Calculated properties

When Zr4CoPd in I422 is calculated with r²SCAN, the energy of formation is -0.29 eV per atom.

When La8Ir24GaAl15 in Cmm2 is calculated with r²SCAN, the energy of formation is -0.92 eV per atom.

When monoclinic Ge32O in C2, monoclinic (non-spin-polarized) is calculated with r²SCAN, the energy of formation is -0.04 eV per atom.

We ran r²SCAN on monoclinic La2IrGe2 in C2/m, monoclinic and found that its energy of formation is -0.95 eV per atom.